Computed values

HSE06 gives N replacing O near the interface between an Al2O3 overlayer and Al0.25Ga0.75N(0001) (1.0 Å into the amorphous Al2O3 from interface 1, the Ga face, (0001), of Al0.25Ga0.75N against Al2O3, at a site bonded to 2 Al + 1 Ga, Fermi level at the VBM of Al0.25Ga0.75N, against N2 molecules and O2 molecules) (remark: one site in one model; a nearby site is lower; a lower state of another sort isn't counted; includes a wider rearrangement of the stack; not converged with the cell's size; not checked against measurements) an E_f (q = +3) of 1.66 eV.

HSE06-D3(BJ)//r2SCAN+rVV10 with a CCSD(T) cluster correction predicts that the etch step (*Si)2(*SiH)Si(NH2) + HF(g) + HF(g) → (*Si)2(*SiH)SiF + HF(g) + NH3(g) (HF replacing NH2, with a second HF as the proton's relay) on Si(100)-(2×1) surface with one NH2 and one H per dimer (all NH2 on the same side of the dimer row) (lateral cell size: 1.18 nm²) (remark: not checked against measurements) has a co-adsorption energy of the two reactant molecules (negative if bound) of -1.43 eV, an E_rxn (non-interacting products minus non-interacting reactants) of -0.79 eV, a relative energy of the adsorbed product state (separated reactants = 0) of -1.32 eV and a ΔE for desorbing both volatile reaction products of 0.54 eV.

r2SCAN predicts that monoclinic (P21/c) Hf0.5Zr0.5O2 with La on 6.25% of the cation sites and H on 3.12% of the anion sites (stress-free, one quasi-random Hf15Zr15La2O62H2 cell) (remark: not checked against measurements) has a shortest pseudocubic lattice parameter of 5.163 angstrom, a middle pseudocubic lattice parameter of 5.234 angstrom and a longest pseudocubic lattice parameter of 5.327 angstrom.

r2SCAN+rVV10 predicts that antipolar o-Hf0.5Zr0.5O2 (Pbca) with 6.25% of cation sites occupied by Sc and 3.12% by W (0 GPa, Zr15Hf14Sc2WO64 quasirandom supercell, single configuration) has a V/N_cation of 33.09 Å³.

PBE0-D3(BJ)//ωB97X-D3(BJ) gives the gas-phase abstraction IrH(PF3)4 + Cl → Ir(PF3)4 + HCl (remark: the same calculation in ωB97M-V missed its lab check on activation energies; strong spin-orbit coupling is left out) an enthalpic barrier at 298 K from infinitely separated reactants along the doublet reaction path of -55.4 kJ/mol.

r2SCAN predicts that an added Hf atom in Ta4N5 (I4/m) (occupying a Ta site after displacing its Ta atom) has a Bader charge on Hf of 2.27 e, a μ(Hf) of 0 Bohr magnetons, a V_rel of 10.1 Å³ and a d_min(Hf-N) of 2.15 angstrom.

r2SCAN on HSE06 geometries gives C on N's site next to C on N's site in wurtzite AlN (P63mc) (charge +3, spin 1/2, about Cs symmetry) a summed spin population Σρ(Al) of 0.25 electrons, a summed spin population Σρ(C) of 0.62 electrons and a summed spin population Σρ(N) of 0.14 electrons.

r2SCAN+rVV10 gives Li+Ta co-substituted rocksalt GaN (cation-site fractions: 12.5% Li, 12.5% Ta) (0 GPa, Ga36Li6Ta6N48 quasirandom supercell, single configuration) an effective number of nearest neighbors of N of 5.6 and a mean bond length of nitrogen atoms of 2.108 angstrom.

HSE06 ΔSCF on r2SCAN+rVV10 geometries predicts that an N atom (in NH2; bonded to 2 H, and to In of the surface) of the adsorbed product of the step NH3 → NH2* + H* (NH3 dissociates at a bond to H) on clean InAs(110) (areal coverage of 0.64 per square nanometer) (remark: its lab check passed, but had no case like this; the product may have lower forms) has a N 1s BE (vs. E_vac of the adsorbate-free surface, one-point calibration to experiment) of 401.40 eV.

r2SCAN+rVV10 gives 1L CuSbP2Se6 (CuInP2S6 prototype) (in a form with the mobile ion in the middle plane, moved towards the phosphorus, on the polar form's lattice) (remark: not checked against measurements) an energy difference ΔE vs. the polar structure of 87.15 meV per 10-atom cell.

TASK gives an O vacancy near the amorphous Al2O3/β-Ga2O3(-201) interface (3.1 Å deep in the a-Al2O3 layer measured from interface 1, bonded to 3 Al) (remark: one site in one model; a lower structure may be missing; the same calculation in HSE06 missed its lab check) an E(+2/0) − E_V(β-Ga2O3) of 4.21 eV.

r2SCAN-D4//ωB97X-D3(BJ) predicts that the gas-phase dissociative electron attachment e⁻ + La(NEtMe)2(OH) → La(NEtMe)(OH)⁻ + NEtMe (remark: not checked against measurements) has a thermochemical threshold E_th(0 K) of 2.68 eV.

r2SCAN gives Ta at the Σ3 (112)[1-10] symmetric tilt grain boundary in bcc W (one solute atom per 0.74 nm²) (remark: not checked against measurements) a solute segregation energy at the fracture surface, lowest-energy site of both surfaces, relative to a substitutional site in bulk W (negative means attraction to the surface) of -0.12 eV.

binary-encounter-Bethe (BEB) theory on G0W0 levels//ωB97X-D3(BJ) predicts that gaseous SnMe2Br (name: bromodimethyltin) (remark: not checked against measurements) has a rate coefficient for ionization by electron impact (Maxwell–Boltzmann distribution, k_BT_e = 2 eV) of 7.2e-16 m³/s, a rate coefficient for ionization by electron impact (Maxwell–Boltzmann distribution, k_BT_e = 3 eV) of 5e-15 m³/s, a rate coefficient for ionization by electron impact (Maxwell–Boltzmann distribution, k_BT_e = 5 eV) of 2.8e-14 m³/s and a rate coefficient for ionization by electron impact (Maxwell–Boltzmann distribution, k_BT_e = 10 eV) of 1.3e-13 m³/s.

optB88-vdW//rev-vdW-DF2 gives the elementary reaction Co(CH3N(CH3)CH2CHN(CH3)CH3)Cl2* → CoCl2* + CH3N(CH3)CH2CHN(CH3)CH3* on the Si termination of CoSi2(111) (remark: the same calculation in rev-vdW-DF2 missed its lab check; a bond is so stretched that an adsorbate may be little more than its pieces) an activation energy from the adsorbed reactant of 0.18 eV.

PBEsol predicts that the band of the symmetric N-C stretch of CH3 bonded to N (mixed with the Si-O stretch of O bonded to two Hf and Si; the higher in wavenumber of 2 such; one mode per cell) at the reacting site after the step SiMe2(NMe2)2 → SiMe2(NMe2)* + NMe2* on HfO2(-111) (monoclinic, clean surface) (slab model with a cell area of 1.3 nm²) (remark: such values missed their lab check in r2SCAN+rVV10; the product may have lower forms) has a harmonic frequency ω of 973 cm-1.

r2SCAN + transition-state theory with a kT/h prefactor predicts that V_O near the m-HfO2(001)/a-SiO2 interface (2.6 Å into the monoclinic HfO2 from interface 2, total charge +1, reaction: H in the O vacancy → the vacancy + H on a nearby anion) (remark: one path at one site in one model; not checked against measurements) has a log10 of the zero-point-energy-corrected forward reaction frequency in Hz (s⁻¹) at 125 °C of -31.3, a log10 of the zero-point-energy-corrected forward reaction frequency in Hz (s⁻¹) at 400 °C of -13.0, a base-10 logarithm of the reverse rate constant (s⁻¹) including zero-point energy at 125 °C of 9.7 and a base-10 logarithm of the reverse rate constant (s⁻¹) including zero-point energy at 400 °C of 11.2.

RPBE on rescaled r2SCAN geometries gives Br trapped at a vacancy of W in WN (Pm-3m) (Br next to 3 W and 7 N, host N displaced off the lattice sites, including the vacancy's formation, Br taken from HBr with release of H2, removed W referred to the pure element) (remark: not checked against measurements) an energy of solution ΔE_sol (ZPE not included) of 5.49 eV and an energy of solution corrected for zero-point vibrations using r2SCAN frequencies of 5.50 eV.

r2SCAN+rVV10 gives the ligand transfer F* + SiBr(CH3)3 → Br* + SiF(CH3)3, which hands Br to a top La atom (originally bonded to 9 F) on LaF3(0001) (in-plane supercell area: 1.33 nm2) (remark: this method missed its lab check on barriers; a more strongly bound state lies off this path; includes a rearrangement after desorption) an overall activation energy with desorption included, taken as the largest climb from any state to a later one of 0.70 eV.

r2SCAN molecular dynamics predicts that the recoil ejection of Ta from the surface of Ta(100) without adsorbates (one recoil event of 9.841 eV, momentum normal to the surface and toward the vacuum, outermost Ta held to the surface by 9 Ta–Ta bonds, 0.87 nm² cell at 0 K) has a potential energy gain after 185.53 fs of 8.44 eV, a potential energy gain after 233.53 fs of 8.64 eV and a potential energy gain after 293.53 fs of 9.23 eV.

harmonic transition-state theory on RPBE//rev-vdW-DF2 gives the dissociation of adsorbed SiIN(CH3)2 into adsorbed SiN(CH3)2 and I on Mo/Si-terminated tetragonal MoSi2(110) (remark: the saddle has no imaginary mode on a rigid slab) a common logarithm of the rate constant of the back reaction in s⁻¹ per site, at 300 °C and unit coverages of 11.7.

PBEsol on HSE06 geometries gives Be on Si's site in 4H-SiC (P63mc) (4H polytype, charge -1, spin 1/2, on the hexagonal site of Si, about Cs symmetry, nucleus: Si with 4 C at 1.85 to 1.90 Å, 1.85 Å from the atom with the most spin, mean of 2 alike) a spin-up minus spin-down electron count in the atom's Voronoi cell of 0.009 electrons.

r2SCAN with semicore states gives an In atom (bonded to 6 O at 2.14 to 2.29 Å) in amorphous oxide with a metal composition of In:Ga:Zn = 5:1:3 (non-defective cell, melt-quench realization 6) (remark: such values missed their lab check, which had only other elements; a learned potential made the glass) a ¹¹⁵In NMR quadrupolar coupling parameter C_Q of -147 MHz.

RPBE on rescaled r2SCAN geometries gives the C_i-N_i defect pair in Mo (molybdenum) (Im-3m) (periodic simulation cell of 108 sites) (remark: not checked against measurements; the interaction reaches far, so further shells and periodic images may matter) a binding energy of the lowest-energy configuration found (positive = attractive) of 0.343 eV.

r2SCAN predicts that Y on Si's site in β-Si3N4 (P63/m) (remark: the spin is unsure) has a N_unpaired (q = -3) of 0.0.

r2SCAN+rVV10 gives the reaction As-As + HCl → As-Cl + H-As of one molecule with one As-As bond in glassy As2Se3 (representative site, As–As bond 2.52 Å, attacked As bound to 2 Se and 1 As, leaving As bound to 2 Se and 1 As at 93° and 106° to the bond) (remark: this method missed its lab check on reaction energies; a learned potential made the glass) a Gibbs free energy of reaction at 25 °C with each gas at 1 bar of 0.61 eV, a Gibbs free energy of reaction at 400 °C with each gas at 1 bar of 1.16 eV and a Gibbs free energy of reaction at 900 °C with each gas at 1 bar of 1.86 eV.

r2SCAN+rVV10//rev-vdW-DF2 gives adsorbed OOH on Ru(0001) with preadsorbed C2H5 at 5.9 per nm² (periodic surface cell of 1.02 square nanometres) (remark: the same calculation in rev-vdW-DF2 missed its lab check on clean surfaces; an adsorbed state may be short-lived; a bond is so stretched that an adsorbate may be little more than its pieces; includes a transfer of charge that depends on the cell, and is probably overstated) a coverage-induced change in adsorption energy from the clean surface (positive if weaker) of 0.68 eV.

PBEsol ΔSCF on HSE06 geometries predicts that a Hf atom (bonded to 6 O at 1.92 to 2.32 Å; 0.2 Å into the amorphous SiO2 from the SiO2/HfO2 interface nearest the channel's upper face) in a stack of Si0.75Ge0.25(001) channel strained to Si with HfO2/SiO2 as gate dielectric (remark: atoms' shifts narrowly missed their lab check; one small model of the interface; the alloy is an ordered stand-in; a final state kept from drawing electrons into an empty level; the frozen core made Hf's shifts 21% too large in test molecules; includes this model's interface dipole) has an E_B − ⟨E_B⟩ for Hf 4f (average taken inside the amorphous HfO2) of 0.07 eV, an initial-state contribution to the Hf 4f core-level shift relative to the mean line inside the amorphous HfO2 of -0.20 eV and a final-state contribution to the Hf 4f core-level shift relative to the mean line inside the amorphous HfO2 of 0.27 eV.

rev-vdW-DF2//r2SCAN+rVV10 predicts that the removal of one surface atom as H2O(g) on tetragonal SrTiO3(001) with SrO termination, initially bare, after uptake of 14.9 HF/nm² (in-plane supercell area: 1.21 nm2) (remark: not checked against measurements; a rebuilt layer, which a real surface needn't reach; an upper bound) has a lowest removal energy found among the sites, with any ligands supplied by the surface of 0.89 eV.

r2SCAN predicts that an O atom (bonded to 1 In and 2 Ga; 3.78 Å from the defect) at interstitial H (charge +1; as a hydroxyl; nearest metals Ga at 2.4 Å, Ga at 2.4 Å, Ga at 3.0 Å, Ga at 3.1 Å and In at 3.4 Å) in amorphous In-Ga oxide (In:Ga = 1:2) (remark: not checked against measurements; a learned potential made the glass; without the cell's charged background, about 0.2 eV higher per unit of positive charge; with the core hole its sign may differ) has an initial-state contribution to the O 1s binding energy shift from the average over O atoms in the defect-free film of 0.35 eV and an initial-state O 1s core-level shift (CLS) from the same atom's binding energy in the pristine structure of 0.33 eV.

r2SCAN with HSE06 band edges predicts that I on the P site (IP) in InAlP2 (P-4m2) (growth conditions chosen to minimise the dopant's formation energy, chemical potentials of -1.06 eV (I) and -0.73 eV (P) referenced to the elements) (remark: not checked against measurements) has a formation energy at the VBM for charge state +2 of -0.09 eV, a formation energy at the VBM for charge state 0 of 3.51 eV, a formation energy at the VBM for charge state -2 of 8.74 eV and an E_form (E_F at midgap) of 2.18 eV.

HSE06 (partly with r2SCAN force constants) + T-matrix and Boltzmann transport predicts that V on In's site in wurtzite InN (P63mc) (charge +2, no free-carrier scattering, averaged over directions) (remark: the same calculation in r2SCAN missed its lab check on dopants that give free carriers; the defect's scattering is probably a little low; the change in the bonds probably reaches beyond the atoms calculated; from a small supercell, whose images affect the defect strongly) has a defect concentration for a 10% reduction in lattice thermal conductivity at 300 K of 4.2e+18 cm^-3 and a defect concentration for a 50% reduction in lattice thermal conductivity at 300 K of 8.9e+19 cm^-3.